DFT results

crystal	symmetry	system	method	remark	result
amorphous InGaZnO₄ with a surface OH density of 6.9 nm⁻²	-	band of the bend of OH bonded to two Zn (the higher in wavenumber of 2 such; one mode per cell) at the reacting site after the step O-H* + O-WF5* → (O)2WF4* + HF (earlier: WF6 binds at O-H and loses F as HF), lateral cell size 1.2 nm²	rev-vdW-DF2	such values missed their lab check in r2SCAN+rVV10; one small patch, and a learned potential made the glass; the product may have lower forms	harm. freq. 934 cm-1
O/Ru(0001) at θ = 1/4 ML, hcp hollow sites, (2×2)	-	band of the symmetric C-H stretch of CH3 bonded to O (one mode per cell) at the reacting site after the step MeOH → OMe* + H* (MeOH dissociates at a bond to H), lateral cell size 1.0 nm²	DFT (PBEsol)	such values missed their lab check in r2SCAN+rVV10; the product may have lower forms	harm. freq. 2937 cm-1
4H-SiC	-	carbon-scandium pair (Cᵢ–Sc_Si), 4H polytype, charge 0, Cs symmetry, local vibrational mode: the only one, mainly a stretch of C-C	RPBE at r2SCAN's lattice	-	harm. freq. 1612 cm-1
wurtzite AlN	P63mc	B on Al's site next to Ca on Al's site, charge +1, C1 symmetry, local vibrational mode: the highest of 2, mainly a stretch of N-B	r2SCAN meta-GGA	-	harm. freq. 1126 cm-1; ω_harm (defect B: ¹¹B → ¹⁰B) 1160 cm-1; ν̃_harm (¹⁴N → ¹⁵N at an N 1.45 Å from the defect B) 1113 cm-1
SiO₂(101) (α-cristobalite, 4.9 single silanols/nm²)	-	band of the Si-O stretch of OH bonded to Si (one mode per cell) at the reacting site after the step O-SiMe3* + MgCp2 → O-Mg(C5H5)* + Si(C5H5)Me3 (earlier: SiMe3(NMe2) binds at O-H and loses NMe2 as HNMe2), lateral cell size 1.6 nm²	r2SCAN+rVV10	such values missed their lab check in r2SCAN+rVV10; the product may have lower forms	harm. freq. 921 cm-1; harmonic band position after H → D exchange 924 cm-1
monoclinic ZrO₂	P2₁/c	silicon-silicon pair (Si_Zr–Si_Zr), charge +1, C1 symmetry, local vibrational mode: the 2nd highest of 3	PBEsol at r2SCAN's lattice	its lab check passed, but had no case like this	harmonic vibrational frequency (72-site supercell, single k-point) 871 cm-1
OH/NH-terminated β-Si₃N₄(0001) (6.0 OH nm⁻², 6.0 NH nm⁻²)	-	band of the O-H stretch of hydrogen-bonded OH bonded to Si (2 modes per cell) at the reacting site before the step O-H* + SiMe3(NMe2) → O-SiMe3* + HNMe2, lateral cell size 1.5 nm²	r2SCAN+rVV10	such values missed their lab check in r2SCAN+rVV10	ω_harm (intensity-weighted mean) 3613 cm-1; harmonic band position after H → D exchange 2629 cm-1
wurtzite GaN	P6₃mc	beryllium-calcium pair (Beᵢ–Ca_Ga), charge +1, C1 but nearly Cs symmetry, further mode above the host's phonon bands: the highest of 2, largest on an N with 3 Ga and 1 Ca as neighbours	r2SCAN meta-GGA	further local modes may be missing	harm. freq. 766 cm-1
amorphous HfO₂ with a surface OH density of 6.7 nm⁻²	-	band of the O-H stretch of OH bonded to Hf (one mode per cell) at the reacting site before the step O-H* + SiMe3(NMe2) → O-SiMe3* + HNMe2, lateral cell size 1.2 nm²	DFT (PBEsol)	such values missed their lab check in r2SCAN+rVV10; one small patch, and a learned potential made the glass	harm. freq. 3747 cm-1
MgO	Fm-3m	Na on Mg's site next to interstitial H, charge 0, Cs symmetry, local vibrational mode: the 2nd highest of 3, a bend or wag of H across its bond to O	r2SCAN meta-GGA	-	harm. freq. 1173 cm-1; harmonic wavenumber with deuterium substituted for the hydrogen atom of the defect 857 cm-1
clean Mo(110) surface	-	band of the symmetric Mo-C stretch of CH3 bonded to three Mo (one mode per cell) at the reacting site after the step AlMe3 → AlMe2* + Me*, lateral cell size 1.1 nm²	rev-vdW-DF2	such values missed their lab check in r2SCAN+rVV10; the product may have lower forms	harm. freq. 396 cm-1
bare α-Al₂O₃(0001) slab	-	band of the rock of CH3 bonded to N (the 3rd highest in wavenumber of 4 such; one mode per cell) at the reacting site after the step SiMe2(NMe2)2 → SiMe2(NMe2)* + NMe2*, lateral cell size 1.4 nm²	rev-vdW-DF2	such values missed their lab check in r2SCAN+rVV10; other bonds also changed, which the equation doesn't show; the product may have lower forms	harm. freq. 1160 cm-1
Si0.5Ge0.5(100), with OH on each dimer's Si and H on its Ge, on alternate sides of the row	-	band of the O-H stretch of hydrogen-bonded OH bonded to Si (2 modes per cell) at the reacting site after the step O-H* + MoO2Cl2 → O-MoO2Cl* + HCl, 1.2 nm² cell	DFT (PBEsol)	one random arrangement of the alloy; the product may have lower forms	ω_harm (intensity-weighted mean) 3515 cm-1
zincblende InP	-	lithium-on-indium substitution (Li_In), charge -2, Td symmetry, local vibrational mode: the highest of 3, 3-fold degenerate	RPBE at r2SCAN's lattice	-	harmonic vibrational frequency (64-site supercell, single k-point) 438 cm-1
otherwise clean Si(001)-2×1, with its top layer of Ge	-	band of the bend of SiH bonded to two Ge and Si (one mode per cell) at the reacting site after the step SiH2* → SiH* + H* (bridging neighbouring atoms of two dimers in one row (Ge and Ge)), lateral cell size 2.4 nm²	r2SCAN+rVV10	the product may have lower forms	harm. freq. 611 cm-1; harmonic band position after H → D exchange 456 cm-1
clean Si₀.₇₅Ge₀.₂₅(001) with the 2×1 reconstruction	-	band of the Si-H stretch of SiH bonded to three Si (one mode per cell) at the reacting site after the step PH3(g) → PH2* + H* (at the two atoms of one dimer (bare Si and bare Si)), lateral cell size 2.4 nm²	r2SCAN+rVV10	the product may have lower forms	harm. freq. 2163 cm-1; anharmonic frequency (Morse estimate) 2083 cm-1; harmonic band position after H → D exchange 1556 cm-1
clean Ir(111) surface	-	band of the symmetric Ir-O stretch of OH bonded to two Ir (one mode per cell) at the reacting site before the step OH* → O* + H* (earlier: OH is adsorbed alone), lateral cell size 1.0 nm²	rev-vdW-DF2	such values missed their lab check in r2SCAN+rVV10	harm. freq. 418 cm-1